PrOBr (space group P4/nmm), holes
functional: r²SCAN with spin–orbit coupling
thermopower at room temperature for a doping level of 1e+18 cm⁻³: 639 μV/K
thermopower at room temperature for a doping level of 1e+19 cm⁻³: 443 μV/K
thermopower at room temperature for a doping level of 1e+20 cm⁻³: 258 μV/K
thermopower at room temperature for a doping level of 1e+21 cm⁻³: 103 μV/K

LaSF (space group P4/nmm, #129), p-type transport
functional: HSE06 with spin–orbit coupling
thermopower at room temperature for a doping level of 1e+18 cm⁻³: 591 μV/K
thermopower at room temperature for a doping level of 1e+19 cm⁻³: 394 μV/K
thermopower at room temperature for a doping level of 1e+20 cm⁻³: 205 μV/K
thermopower at room temperature for a doping level of 1e+21 cm⁻³: 75 μV/K

Cd(CH$_{4}$N$_{2}$S)$_{2}$(SCN)$_{2}$·2H$_{2}$O (space group P$\bar{1}$, #2), n-type carriers
functional: HSE06 with spin–orbit coupling
thermopower at room temperature for a doping level of 1e+18 cm⁻³: -662 μV/K
thermopower at room temperature for a doping level of 1e+19 cm⁻³: -464 μV/K
thermopower at room temperature for a doping level of 1e+20 cm⁻³: -268 μV/K
thermopower at room temperature for a doping level of 1e+21 cm⁻³: -86 μV/K

wurtzite ZnSe (space group P6$_{3}$mc, #186), n-type carriers
functional: HSE06 with spin–orbit coupling
thermopower at room temperature for a doping level of 1e+18 cm⁻³: -242 μV/K
thermopower at room temperature for a doping level of 1e+19 cm⁻³: -86 μV/K
thermopower at room temperature for a doping level of 1e+20 cm⁻³: -22 μV/K

pyrite-type NiAs$_{2}$ (space group Pa$\bar{3}$, #205), n-type carriers
functional: HSE06 with spin–orbit coupling
thermopower at room temperature for a doping level of 1e+18 cm⁻³: 32 μV/K
thermopower at room temperature for a doping level of 1e+19 cm⁻³: 32 μV/K
thermopower at room temperature for a doping level of 1e+20 cm⁻³: 32 μV/K
thermopower at room temperature for a doping level of 1e+21 cm⁻³: 8 μV/K

HgTe (space group P3221), holes
functional: HSE06 with spin–orbit coupling
thermopower at room temperature for a doping level of 1e+18 cm⁻³: 546 μV/K
thermopower at room temperature for a doping level of 1e+19 cm⁻³: 348 μV/K
thermopower at room temperature for a doping level of 1e+20 cm⁻³: 157 μV/K
thermopower at room temperature for a doping level of 1e+21 cm⁻³: 42 μV/K

Cr$_{4}$BiAgO$_{14}$ (space group I4, #79), n-type carriers
functional: HSE06 with spin–orbit coupling
remark: The electrons are so heavy that they may hop rather than move in bands, which the calculation assumes
thermopower at room temperature for a doping level of 1e+18 cm⁻³: -732 μV/K
thermopower at room temperature for a doping level of 1e+19 cm⁻³: -533 μV/K
thermopower at room temperature for a doping level of 1e+20 cm⁻³: -335 μV/K
thermopower at room temperature for a doping level of 1e+21 cm⁻³: -134 μV/K

Ga$_{2}$Se$_{5}$ (space group I4/m, #87), n-type carriers
functional: HSE06 with spin–orbit coupling
thermopower at room temperature for a doping level of 1e+18 cm⁻³: -480 μV/K
thermopower at room temperature for a doping level of 1e+19 cm⁻³: -290 μV/K
thermopower at room temperature for a doping level of 1e+20 cm⁻³: -148 μV/K
thermopower at room temperature for a doping level of 1e+21 cm⁻³: -53 μV/K

chalcopyrite BeSiP$_{2}$, n-type carriers
functional: HSE06 with spin–orbit coupling
thermopower at room temperature for a doping level of 1e+18 cm⁻³: -492 μV/K
thermopower at room temperature for a doping level of 1e+19 cm⁻³: -295 μV/K
thermopower at room temperature for a doping level of 1e+20 cm⁻³: -118 μV/K
thermopower at room temperature for a doping level of 1e+21 cm⁻³: -34 μV/K

SnBa$_{2}$Te$_{2}$S$_{2}$ (space group P2$_{1}$/m, #11), n-type carriers
functional: r²SCAN with spin–orbit coupling
remark: The undoped crystal's own electrons and holes change the coefficient by 10 μV/K or more up to 10¹⁸ per cm³ at 900 K, and the second set's often at heavier doping and lower temperature too. Those values hang on the gap, and on giving electrons and holes the same relaxation time. r2SCAN usually makes a gap too narrow. HSE06 gives these bands a gap of 1.30 eV
thermopower at room temperature for a doping level of 1e+18 cm⁻³: -422 μV/K
thermopower at room temperature for a doping level of 1e+19 cm⁻³: -231 μV/K
thermopower at room temperature for a doping level of 1e+20 cm⁻³: -83 μV/K
thermopower at room temperature for a doping level of 1e+21 cm⁻³: -34 μV/K

Sc$_{2}$Pt$_{2}$O$_{7}$ (space group Fd$\bar{3}$m, #227), p-type transport
functional: HSE06 with spin–orbit coupling
thermopower at room temperature for a doping level of 1e+18 cm⁻³: 752 μV/K
thermopower at room temperature for a doping level of 1e+19 cm⁻³: 554 μV/K
thermopower at room temperature for a doping level of 1e+20 cm⁻³: 356 μV/K
thermopower at room temperature for a doping level of 1e+21 cm⁻³: 163 μV/K

K$_{2}$ZnCr$_{4}$O$_{14}$·2H$_{2}$O (space group P$\bar{1}$, #2), p-type transport
functional: r²SCAN with spin–orbit coupling
remark: The holes are so heavy that they may hop rather than move in bands, which the calculation assumes
thermopower at room temperature for a doping level of 1e+18 cm⁻³: 751 μV/K
thermopower at room temperature for a doping level of 1e+19 cm⁻³: 552 μV/K
thermopower at room temperature for a doping level of 1e+20 cm⁻³: 354 μV/K
thermopower at room temperature for a doping level of 1e+21 cm⁻³: 158 μV/K

Zn$_{4}$RbP$_{3}$ (space group P4/mmm, #123), p-type transport
functional: r²SCAN with spin–orbit coupling
remark: The undoped crystal's own electrons and holes change the coefficient by 10 μV/K or more up to 10¹⁹ per cm³ at 600 K and up to 10²⁰ at 900 K, and the second set's often at heavier doping and lower temperature too. Those values, of which some even have their sign reversed, hang on the gap, and on giving electrons and holes the same relaxation time. r2SCAN usually makes a gap too narrow. HSE06 gives these bands a gap of 0.96 eV
thermopower at room temperature for a doping level of 1e+18 cm⁻³: 597 μV/K
thermopower at room temperature for a doping level of 1e+19 cm⁻³: 400 μV/K
thermopower at room temperature for a doping level of 1e+20 cm⁻³: 209 μV/K
thermopower at room temperature for a doping level of 1e+21 cm⁻³: 58 μV/K

ZnCaSrSbAs (space group Cmc2$_{1}$, #36), n-type carriers
functional: r²SCAN with spin–orbit coupling
remark: The undoped crystal's own electrons and holes change the coefficient by 10 μV/K or more up to 10¹⁸ per cm³ at 900 K, and the second set's often at heavier doping and lower temperature too. Those values hang on the gap, and on giving electrons and holes the same relaxation time. r2SCAN usually makes a gap too narrow. HSE06 gives these bands a gap of 0.83 eV
thermopower at room temperature for a doping level of 1e+18 cm⁻³: -399 μV/K
thermopower at room temperature for a doping level of 1e+19 cm⁻³: -208 μV/K
thermopower at room temperature for a doping level of 1e+20 cm⁻³: -66 μV/K

GeIrTe (space group P2$_{1}$/c, #14), p-type transport
functional: HSE06 with spin–orbit coupling
thermopower at room temperature for a doping level of 1e+18 cm⁻³: 516 μV/K
thermopower at room temperature for a doping level of 1e+19 cm⁻³: 322 μV/K
thermopower at room temperature for a doping level of 1e+20 cm⁻³: 150 μV/K
thermopower at room temperature for a doping level of 1e+21 cm⁻³: 54 μV/K

kesterite SnBeCu$_{2}$Se$_{4}$, p-type transport
functional: HSE06 with spin–orbit coupling
thermopower at room temperature for a doping level of 1e+18 cm⁻³: 515 μV/K
thermopower at room temperature for a doping level of 1e+19 cm⁻³: 320 μV/K
thermopower at room temperature for a doping level of 1e+20 cm⁻³: 148 μV/K
thermopower at room temperature for a doping level of 1e+21 cm⁻³: 60 μV/K

ilmenite-type VCuO$_{3}$ (space group R$\bar{3}$, #148), n-type carriers
functional: r²SCAN with spin–orbit coupling
remark: The undoped crystal's own electrons and holes change the coefficient by 10 μV/K or more up to 10¹⁹ per cm³ at 600 K and up to 10²⁰ at 900 K, and the second set's often at heavier doping and lower temperature too. Those values hang on the gap, and on giving electrons and holes the same relaxation time. r2SCAN usually makes a gap too narrow. HSE06 gives these bands a gap of 1.43 eV
thermopower at room temperature for a doping level of 1e+18 cm⁻³: -746 μV/K
thermopower at room temperature for a doping level of 1e+19 cm⁻³: -548 μV/K
thermopower at room temperature for a doping level of 1e+20 cm⁻³: -351 μV/K
thermopower at room temperature for a doping level of 1e+21 cm⁻³: -168 μV/K

ordered CuGaTe$_{1.5}$S$_{0.5}$ (space group C2, #5), n-type carriers
functional: r²SCAN with spin–orbit coupling
remark: The undoped crystal's own electrons and holes change the coefficient by 10 μV/K or more up to 10¹⁸ per cm³ at 900 K, and the second set's often at heavier doping and lower temperature too. Those values hang on the gap, and on giving electrons and holes the same relaxation time. r2SCAN usually makes a gap too narrow. HSE06 gives these bands a gap of 1.36 eV
thermopower at room temperature for a doping level of 1e+18 cm⁻³: -241 μV/K
thermopower at room temperature for a doping level of 1e+19 cm⁻³: -130 μV/K
thermopower at room temperature for a doping level of 1e+20 cm⁻³: -69 μV/K

Al2TeS2 (space group I41md), holes
functional: r²SCAN with spin–orbit coupling
thermopower at room temperature for a doping level of 1e+18 cm⁻³: 708 μV/K
thermopower at room temperature for a doping level of 1e+19 cm⁻³: 510 μV/K
thermopower at room temperature for a doping level of 1e+20 cm⁻³: 312 μV/K
thermopower at room temperature for a doping level of 1e+21 cm⁻³: 115 μV/K

MgCdSn2As4 (space group I-4), electrons
functional: HSE06 with spin–orbit coupling
thermopower at room temperature for a doping level of 1e+18 cm⁻³: -158 μV/K
thermopower at room temperature for a doping level of 1e+19 cm⁻³: -49 μV/K

PdHgP$_{2}$O$_{7}$ (space group C2/c, #15), p-type transport
functional: r²SCAN with spin–orbit coupling
remark: The undoped crystal's own electrons and holes change the coefficient by 10 μV/K or more up to 10¹⁸ per cm³ at 900 K, and the second set's often at heavier doping and lower temperature too. Those values hang on the gap, and on giving electrons and holes the same relaxation time. r2SCAN usually makes a gap too narrow. HSE06 gives these bands a gap of 3.38 eV; The holes are so heavy that they may hop rather than move in bands, which the calculation assumes
thermopower at room temperature for a doping level of 1e+18 cm⁻³: 776 μV/K
thermopower at room temperature for a doping level of 1e+19 cm⁻³: 578 μV/K
thermopower at room temperature for a doping level of 1e+20 cm⁻³: 379 μV/K
thermopower at room temperature for a doping level of 1e+21 cm⁻³: 178 μV/K

CaSi$_{2}$B$_{2}$O$_{8}$ (space group P$\bar{1}$, #2), n-type carriers
functional: r²SCAN with spin–orbit coupling
thermopower at room temperature for a doping level of 1e+18 cm⁻³: -493 μV/K
thermopower at room temperature for a doping level of 1e+19 cm⁻³: -298 μV/K
thermopower at room temperature for a doping level of 1e+20 cm⁻³: -130 μV/K
thermopower at room temperature for a doping level of 1e+21 cm⁻³: -47 μV/K

KAsO$_{2}$ (space group Pbcm, #57), n-type carriers
functional: r²SCAN with spin–orbit coupling
thermopower at room temperature for a doping level of 1e+18 cm⁻³: -699 μV/K
thermopower at room temperature for a doping level of 1e+19 cm⁻³: -502 μV/K
thermopower at room temperature for a doping level of 1e+20 cm⁻³: -308 μV/K
thermopower at room temperature for a doping level of 1e+21 cm⁻³: -137 μV/K

Ag$_{2}$SiP$_{2}$ (space group I$\bar{4}$2d, #122), p-type transport
functional: r²SCAN with spin–orbit coupling
remark: The undoped crystal's own electrons and holes change the coefficient by 10 μV/K or more up to 10¹⁸ per cm³ at 600 K and up to 10¹⁹ at 900 K, and the second set's often at heavier doping and lower temperature too. Those values, of which some even have their sign reversed, hang on the gap, and on giving electrons and holes the same relaxation time. r2SCAN usually makes a gap too narrow. HSE06 gives these bands a gap of 0.62 eV
thermopower at room temperature for a doping level of 1e+18 cm⁻³: 331 μV/K
thermopower at room temperature for a doping level of 1e+19 cm⁻³: 151 μV/K
thermopower at room temperature for a doping level of 1e+20 cm⁻³: 46 μV/K